{"compound": "WC", "space_group": "P6̄m2", "system": "one F atom captured by the C monovacancy, F next to 6 W and 8 C, including the vacancy's formation, F taken from F2 gas, removed C referred to the pure element", "method": "r2SCAN meta-GGA", "remark": "not checked against measurements", "solution energy without ZPE correction [eV]": 0.36, "solution energy E_sol including zero-point energy [eV]": 0.39}